{"formula": "Mo₅RuAl₂", "sg": "P4̄m2", "xc": "HISS", "average DOS within approximately ±0.4 eV of the Fermi level [states/eV per atom]": 0.410}
{"formula": "Ti2Ge", "sg": "I4/mcm", "case": "(101) surface, 15.6 Å film", "xc": "HSE06", "remark": "doubtful: it includes the strain energy of another functional's geometry", "E_surf [J m⁻²]": 2.01}
{"formula": "NiAu₂Ga₂", "sg": "P3m1", "xc": "HSE06", "calculated energy band gap [eV]": 0.00}
{"formula": "HfRuNiSi₂", "sg": "I4̄m2", "case": "(100)-oriented surface, film thickness 5.7 Å", "xc": "r²SCAN+rVV10", "work function [eV]": 4.63}
{"formula": "BaSrBiAt", "sg": "R3m", "xc": "r²SCAN", "calculated max. energy gap near E_F [eV]": 1.319, "calculated HOMO-LUMO gap [eV]": 1.319}
{"formula": "AgCu3Al2", "sg": "P3m1", "case": "neutral Ag vacancy, 54-atom cell", "xc": "r²SCAN", "mean radial displacement of the defect's first coordination shell (positive outward) [Å]": -0.042, "maximum atomic displacement in the host lattice [Å]": 0.062}
{"formula": "Cs₂NaLaBr₂Cl₄", "sg": "I4/mmm", "xc": "GGA-PBEsol", "enthalpy of formation [eV atom⁻¹]": -2.12}
{"formula": "Ti₃NbN₄", "sg": "Pm3̄m", "case": "iron dopant on a titanium site, site fraction 1/12", "xc": "r²SCAN", "average DOS within approximately ±0.4 eV of the Fermi level [states/eV per atom]": 0.440, "spin polarisation of the electronic states near the Fermi level [%]": -6.32, "maximum atom-resolved spin moment [μ_B]": 3.361}